{"compound": "triclinic Sr6CrTi5IrV11O48", "space_group": "P1", "method": "HSE", "theoretical E_gap [eV]": 1.8}
{"compound": "BiIn2AsS2", "space_group": "P3m1", "method": "HSE", "theoretical E_gap [eV]": 0.2}
{"compound": "monoclinic Cs11KMg2Ge16", "space_group": "P21", "method": "HSE", "theoretical E_gap [eV]": 2.0}
{"compound": "trigonal LiAgGa2O4", "space_group": "P-3m1", "method": "an optimally tuned hybrid with spin-orbit coupling", "theoretical E_gap [eV]": 3.6}